Computed values

formula & space group & method & result \\
\hline
cubic SrY$_{12}$Ni$_{6}$ & Im$\bar{3}$, #204 & r2SCAN & unscreened plasma energy of free electrons 1.03 eV; lowest plasmon 11.71 eV; plasmonic quality −ε1/ε2 at 633 nm 0.09; sunlight absorbed by an opaque piece 42 %; daylight through a 10 nm film 26 %; mean interband ε2 from 800 to 2500 nm 40 \\
cubic BaPtP & P2$_{1}$3, #198 & r2SCAN & unscreened plasma energy of free electrons 1.69 eV; lowest plasmon 12.40 eV; sunlight absorbed by an opaque piece 58 %; daylight through a 10 nm film 33 %; mean interband ε2 from 800 to 2500 nm 21 \\
monoclinic SrPdPtBi$_{2}$ & P2$_{1}$/m, #11 & r2SCAN+rVV10 & unscreened plasma energy of free electrons 3.76 eV; least unscreened plasma energy over polarisations 2.36 eV; lowest plasmon 11.27 eV; plasmonic quality −ε1/ε2 at 633 nm 0.25; sunlight absorbed by an opaque piece 42 %; daylight through a 10 nm film 39 % \\
Mg2PdZn & Cmcm & r2SCAN & unscreened plasma energy of free electrons 6.07 eV; least unscreened plasma energy over polarisations 5.90 eV; lowest plasmon 11.79 eV; plasmonic quality −ε1/ε2 at 633 nm 0.98; sunlight absorbed by an opaque piece 26 %; daylight through a 10 nm film 27 % \\